crystal & symmetry & functional & mass density [g/cm^3] & decomposition energy (negative if stable) [meV/atom] \\
\hline
Cs$_{3}$NiO$_{2}$(O$_{2}$)$_{2}$ & C2 & r²SCAN+U & 3.96 & 38 \\